Formula & Case & Method & Remark & H$_{rel}$ (298 K, separated reactants as zero) [kJ mol⁻¹] \\
\hline
the reactant complex of the gas-phase silylation MoI4 + SiH2Cl2 → Mo(SiHCl2)I3 + HI & triplet & r²SCAN-D4//ωB97X-D3(BJ) & not checked against measurements & -4.4 \\
reactant complex of the gas-phase abstraction Rh(EtCp)(CO)2 + Cl → Rh(cyclo[C(CHCH3)CHCHCHCH])(CO)2 + HCl & multiplicity = 2 & PBE0-D3(BJ)//ωB97X-D3(BJ) & not checked against measurements & -148.7 \\
the reactant complex of the gas-phase ligand exchange BBr3 + Al(C2H5)3 → BBr2CH2CH3 + Al(C2H5)2Br & singlet & PBE0-D3(BJ)//ωB97X-D3(BJ) & not checked against measurements & -36.1 \\
pre-reactive complex for gas-phase ligand exchange between Sn(CH$_3$)Cl$_3$ and Al(CH$_3$)$_3$ to form Sn(CH$_3$)$_2$Cl$_2$ and Al(CH$_3$)$_2$Cl & spin-zero state & ωB97M-V//ωB97X-D3(BJ) & not checked against measurements & -33.4 \\
the reactant complex of the gas-phase oxygen transfer CuI + N2O → CuOI + N2 & singlet & r²SCAN-D4//ωB97X-D3(BJ) & not checked against measurements & -111.7 \\
the reactant complex of the gas-phase ligand exchange WOF4 + Al(C2H5)3 → WO(C2H5)F3 + Al(C2H5)2F & singlet & PBE0-D3(BJ)//ωB97X-D3(BJ) & not checked against measurements & -37.4 \\
intermediate of the gas-phase silylation Ir(hfac)(CO)2 + Si2H6 → Ir(SiH3)(CO)2 + SiH3OC(CF3)(CHC(CF3)(O)) & singlet, whose only reacting bonds are the old Ir-O and the new Ir-Si; hfac: hexafluoroacetylacetonate & ωB97M-V//ωB97X-D3(BJ) & not checked against measurements & -85.6 \\
an intermediate of the gas-phase ligand exchange MoO2I2 + Al(N(CH3)2)3 → MoO2(N(CH3)2)I + Al(N(CH3)2)2I & singlet, with both the old and the new bonds & PW6B95-D3(BJ)//ωB97X-D3(BJ) & not checked against measurements & -115.4 \\
pre-reactive complex for gas-phase ligand exchange between TaH$_3$F$_2$ and AlH$_3$ to form TaH$_4$F and AlH$_2$F & spin-zero state & PBE0-D3(BJ)//ωB97X-D3(BJ) & not checked against measurements & -138.0 \\
reactant complex of the gas-phase oxidative addition Rh(MeCp) + HBr → RhH(MeCp)Br & spin multiplicity 3 & r²SCAN-D4//ωB97X-D3(BJ) & not checked against measurements & -77.1 \\
product complex of the gas-phase ligand exchange RhCl3 + Al(N(CH3)2)3 → Rh(N(CH3)2)Cl2 + Al(N(CH3)2)2Cl & spin multiplicity 1 & ωB97M-V//ωB97X-D3(BJ) & not checked against measurements; a ground state's spin is unsure & -353.5 \\
the reactant complex of the gas-phase oxidative addition MoHCp(CO)2 + HI → MoH2CpI(CO)2 & singlet & ωB97M-V//ωB97X-D3(BJ) & not checked against measurements & -78.5 \\
the product complex of the gas-phase abstraction Rh(Me-amd)(CO)2 + F → Rh(CH3NC(CH3)NCH2)(CO)2 + HF & doublet; Me-amd: N,N'-dimethylacetamidinate & PW6B95-D3(BJ)//ωB97X-D3(BJ) & not checked against measurements & -256.3 \\
intermediate of the gas-phase oxidative addition Ir(C2H4)(acac) + CH4 → IrH(C2H4)(acac)(CH3) & singlet, with both the old and the new bonds; acac: acetylacetonate & r²SCAN-D4//ωB97X-D3(BJ) & not checked against measurements & -78.7 \\
prereaction complex for gas-phase formation of Ti(CH$_3$O)$_3$I and HI from Ti(CH$_3$O)$_2$I$_2$ and CH$_3$OH by protonolysis & spin-zero state & r²SCAN-D4//ωB97X-D3(BJ) & not checked against measurements & -54.5 \\
gas-phase complex formed between MoBr$_4$ and (CH$_3$)$_3$CNH$_2$ before protolysis releases HBr and leaves Mo((CH$_3$)$_3$CNH)Br$_3$ & spin multiplicity 3 & r²SCAN-D4//ωB97X-D3(BJ) & not checked against measurements & -89.2 \\
NbH$_2$Cl$_3$···AlH$_2$Cl product complex formed by gas-phase ligand exchange between NbHCl$_4$ and AlH$_3$ & spin-zero state & ωB97M-V//ωB97X-D3(BJ) & not checked against measurements & -160.0 \\
reactant complex of the protolysis reaction RuOF$_4$ + HN(CH$_3$)$_2$ → RuO(N(CH$_3$)$_2$)F$_3$ + HF in the gas phase & spin-zero state & ωB97M-V//ωB97X-D3(BJ) & not checked against measurements & -122.9 \\
intermediate in the gas-phase formation of WO(CH$_3$)Cl$_3$ and In(CH$_3$)$_2$Cl from WOCl$_4$ and In(CH$_3$)$_3$ via ligand exchange & spin singlet, original and newly formed bonds coexisting & r²SCAN-D4//ωB97X-D3(BJ) & not checked against measurements & -17.1 \\
the reactant complex of the gas-phase abstraction Sc(MeCp)3 + OH → Sc(cyclo[C(CH2)CHCHCHCH])(MeCp)2 + H2O & doublet & r²SCAN-D4//ωB97X-D3(BJ) & not checked against measurements & -252.2 \\
prereaction complex for gas-phase formation of Ir(OH)$_4$F$_2$ and HF from Ir(OH)$_3$F$_3$ and H$_2$O by protonolysis & 2S + 1 = 4 & PBE0-D3(BJ)//ωB97X-D3(BJ) & not checked against measurements; strong spin-orbit coupling is left out & -46.8 \\
reactant complex of the gas-phase reaction RuCp2 + Si(NH2)(OSiH3)3 → Ru(NH2)Cp + Si(OSiH3)3(cyclo[CHCHCHCHCH]) & singlet; second reactant: a molecular model of an amino group on oxide; surface modeled: silicon oxynitride & r²SCAN-D4//ωB97X-D3(BJ) & not checked against measurements & -30.8 \\
reactant complex of the gas-phase protolysis NbH3Cp2 + HI → NbH2Cp2I + H2 & spin-zero state & ωB97M-V//ωB97X-D3(BJ) & not checked against measurements & -21.9 \\
the reactant complex of the gas-phase protolysis Ta(OH)F4 + H2O → Ta(OH)2F3 + HF & singlet & r²SCAN-D4//ωB97X-D3(BJ) & not checked against measurements & -84.3 \\